Simulation summary

bare (0001) β-Si3N4, O atom (in C12H9Co2O6; bonded to C, and to Si of the surface; O-C 1.23 Å, O-surface Si 1.74 Å) of reacted dicobalt hexacarbonyl tert-butylacetylene (split into C12H9Co2O6 (on N and Si) and H (on N)), coverage 0.67 per nm² | HSE06 ΔSCF on r2SCAN+rVV10 geometries (remark: not checked against measurements; the surface is metastable, as it has a lower form; other products may be lower) | core-level O 1s binding-energy shift (relative to O bonded to C in gaseous CCTBA): -0.49 eV
In-Ga-O in the amorphous phase (In:Ga at. ratio 1:5), O atom (neighbours Ga at 1.85 Å (which has 4 O), Ga at 1.91 Å (5 O), Ga at 2.10 Å (5 O); 2.45 Å from the defect) at interstitial H (charge -1; as H on metal; nearest metals Ga at 1.5 Å, Ga at 2.6 Å, Ga at 2.7 Å, In at 2.8 Å and Ga at 3.1 Å) | r2SCAN ΔSCF (remark: not checked against measurements; a learned potential made the glass; usually not the lowest form at this charge; includes a lasting rearrangement of the glass; without the cell's charged background, about 0.2 eV higher per unit of positive charge) | O 1s core-level binding energy shift relative to the O average in the defect-free film: -0.66 eV
OH/H-terminated Si0.5Ge0.5(100) (OH on Si and H on Ge of each dimer, alternating sides along the row), O atom (bonded to 2 Si of the surface) of adsorbed atomic O, coverage 0.82 per nm² | PBEsol ΔSCF on r2SCAN+rVV10 geometries (remark: not checked against measurements; one random arrangement of the alloy; a bond of the surface opens) | XPS chemical shift of O 1s vs. O bonded to 2 H in H2O(g): -4.27 eV
4H-SiC(11-20)/SiO2 interface structure, O atom (bonded to 2 Si at 1.61 to 1.62 Å with an angle of 116°; 4.1 Å from the defect's centre; 1.4 Å into the amorphous SiO2 from the interface) at Si on C's site (charge 0; 2.0 Å into the 4H-SiC from the interface) in a stack | r2SCAN ΔSCF on HSE06 geometries (remark: atoms' shifts narrowly missed their lab check; one small model of the interface) | ΔE_B(O 1s) relative to the same atom in the defect-free system: -0.29 eV
a-InGaZnO (In:Ga:Zn = 2:1:1), O atom (neighbours Ga at 1.98 Å (which has 5 O), In at 2.11 Å (5 O), In at 2.20 Å (6 O), In at 2.32 Å (6 O)), defect-free, quenched sample 8 | r2SCAN ΔSCF (remark: not checked against measurements; a learned potential made the glass) | O 1s core-level binding energy shift relative to the O average in the defect-free film: 0.05 eV
amorphous HfO2 on amorphous InGaZnO4, O atom (bonded to 1 Ga at 1.85 Å and 2 In at 2.12 to 2.20 Å; 4.6 Å from the defect's centre; 4.6 Å into the amorphous InGaZnO4 from the interface) at an O vacancy (charge 0; 0.9 Å into the amorphous InGaZnO4 from the interface) in a stack | PBEsol ΔSCF on HSE06 geometries (remark: atoms' shifts narrowly missed their lab check; one small model of the interface) | ΔE_B(O 1s) relative to the same atom in the defect-free system: 0.11 eV | O 1s ΔBE, initial-state part (with defect minus without, same atom): 0.12 eV | core-hole screening contribution to the O 1s shift with respect to the same atom in the absence of the defect: -0.01 eV
Ga-Zn-O in the amorphous phase (Ga:Zn at. ratio 1:1), O atom (of a hydroxyl; neighbours Ga at 1.85 Å (which has 4 O), Zn at 1.97 Å (4 O); H at 0.971 Å; 0.97 Å from the defect) at interstitial H (charge +1; as a hydroxyl; nearest metals Ga at 2.4 Å, Zn at 2.6 Å, Ga at 2.7 Å, Zn at 2.9 Å and Ga at 3.1 Å) | r2SCAN ΔSCF (remark: a learned potential made the glass; without the cell's charged background, about 0.2 eV higher per unit of positive charge) | O 1s core-level binding energy shift relative to the O average in the defect-free film: 1.61 eV
amorphous Al2O3 on amorphous In3GaZn2O8, O atom (bonded to 1 S at 1.61 Å, 1 Al at 1.93 Å and 1 In at 2.35 Å; bonded to the added S; 1.8 Å into the amorphous In3GaZn2O8 from the interface) at an O vacancy with added S (charge +6; 1.1 Å into the amorphous In3GaZn2O8 from the interface) in a stack | r2SCAN ΔSCF on HSE06 geometries (remark: atoms' shifts narrowly missed their lab check; one small model of the interface; includes a wider rearrangement of the stack; an unsure alignment; atoms move off their sites; the passivant doesn't stay bonded at the defect) | ΔE_B(O 1s) relative to the same atom in the defect-free system: 4.80 eV
a-InGaZnO (In:Ga:Zn = 3:1:2), O atom (neighbours Zn at 2.02 Å (which has 5 O), In at 2.11 Å (5 O), In at 2.19 Å (5 O), In at 2.21 Å (5 O); 2.55 Å from the defect) at an O vacancy holding two H (charge 0; as two H on metals; the missing O was bonded to 4 In; nearest metals In at 2.1 Å, In at 2.2 Å, In at 2.5 Å, In at 2.5 Å and Ga at 3.6 Å) | HSE06 ΔSCF on r2SCAN geometries (remark: not checked against measurements; a learned potential made the glass) | O 1s core-level binding energy shift relative to the O average in the defect-free film: 0.16 eV
amorphous InGaZnO4 of low density (5.53 g/cm³), O atom (neighbours Ga at 1.80 Å (which has 4 O), In at 2.13 Å (5 O), In at 2.20 Å (5 O); 2.74 Å from the defect) at an O vacancy (charge 0; the missing O was bonded to 2 In and 2 Ga; nearest metals Ga at 1.8 Å, In at 1.9 Å, Ga at 2.4 Å, In at 2.6 Å and Ga at 3.4 Å) | HSE06 ΔSCF on r2SCAN geometries (remark: not checked against measurements; a learned potential made the glass) | O 1s core-level binding energy shift relative to the O average in the defect-free film: 0.31 eV
monoclinic ZrO2 (space group P21/c), Os on Zr's site, charge -2, atom: O with 3 Zr at 2.07 to 2.13 Å, 2.9 Å from the defect | PBEsol ΔSCF on r2SCAN geometries (remark: such values missed their lab check) | oxygen 1s core-electron binding energy minus its value at the same site in the defect-free lattice: -0.92 eV | O 1s binding energy minus its site-averaged value in the defect-free lattice: -0.70 eV
Ga-Zn-O in the amorphous phase (Ga:Zn at. ratio 5:1), O atom (of those within 4 Å) whose 1s level changes most at an O vacancy (charge 0) | LAK ΔSCF on r2SCAN geometries (remark: not checked against measurements; a learned potential made the glass; some sites include a lasting rearrangement of the glass) | O 1s XPS binding-energy shift from the element's mean in the defect-free film (32-site average): -0.40 eV | lowest of 32 site-resolved oxygen 1s binding-energy shifts, with the oxygen mean in the defect-free film taken as zero: -1.39 eV | ΔBE(O 1s) relative to the O mean in the defect-free film (max of 32 sites): 0.46 eV | O 1s binding energy shift scatter (1σ, 32 sites): 0.53 eV | mean O 1s core-level binding-energy shift over the 3 sites bonded to 2 Ga (relative to the O mean in the defect-free film): -0.97 eV | ΔBE(O 1s) vs. the defect-free film's O mean, avg. of the 14 sites bonded to 2 Ga + 1 Zn: -0.30 eV